Calculated properties

DFT (LDA) predicts that LaIrPt [Imma] has a volume of 18.5 Å³ per atom.